Crystal & Symmetry & Case & Theory & Index of refraction n(λ → ∞) at the independent-particle level & Independent-particle birefringence Δn in the long-wavelength limit & observed \\
\hline
monoclinic ZrTi3O8 & P2/c & gap: HSE06, wavelength: 589, thickness: 500 & r2SCAN with independent particles and HSE06's gap, at long wavelengths & 2.31 & 0.159 & - \\
Lu2ZnS4 & R-3m & gap: HSE06, wavelength: 400, thickness: 500 & r2SCAN with independent particles and HSE06's gap, at long wavelengths & 2.39 & 0.008 & - \\
Mn3NbO8 & P1 & gap: HSE06, wavelength: 163, thickness: 500 & r2SCAN with independent particles and HSE06's gap, at long wavelengths & 2.58 & 0.174 & - \\
tetragonal LiAgMgGeTe4 & I-4 & gap: HSE06, wavelength: 248, thickness: 500 & r2SCAN with independent particles and HSE06's gap, at long wavelengths & 2.69 & 0.092 & - \\
monoclinic MgCd3Si4P8 & Cc & gap: HSE06, wavelength: 589, thickness: 500 & r2SCAN with independent particles and HSE06's gap, at long wavelengths & 2.94 & 0.037 & - \\
triclinic Fe2Pt2O7 & P-1 & gap: G0W0, wavelength: 589, thickness: 500 & r2SCAN+U with independent particles and G0W0's gap, at long wavelengths & 2.70 & 0.129 & - \\
triclinic Mg2Ti3O8 & P-1 & gap: G0W0, wavelength: 589, thickness: 500 & r2SCAN with independent particles and G0W0's gap, at long wavelengths & 2.04 & 0.200 & - \\
rhombohedral Sn3GeS4 & R3 & gap: HSE06, wavelength: 1000, thickness: 500 & r2SCAN with independent particles and HSE06's gap, at long wavelengths & 3.21 & 0.032 & - \\
LiMg6Ga2AlTe9 & Cm & gap: HSE06, wavelength: 589, thickness: 500 & r2SCAN+rVV10 with independent particles and HSE06's gap, at long wavelengths & 2.50 & 0.146 & - \\
triclinic GeSiB2As4O13 & P1 & gap: HSE06, wavelength: 589, thickness: 500 & r2SCAN with independent particles and HSE06's gap, at long wavelengths & 1.58 & 0.094 & - \\
monoclinic CaO2 & C2/c & gap: HSE06, wavelength: 589, thickness: 500 & r2SCAN with independent particles and HSE06's gap, at long wavelengths & 1.75 & 0.195 & CaO2 (tetragonal, I4/mmm): refractive index = 1.895 (at 589 nm) \\
monoclinic CuO & C2/c & gap: own, wavelength: 589, thickness: 30 & r2SCAN+U with independent particles and r2SCAN+U's gap, at long wavelengths & 2.72 & 0.500 & CuO (tenorite, C2/c): refractive index = 2.63 (at 589 nm, single value given for biaxial crystal), size of the birefringence = 0.54 (single crystal) \\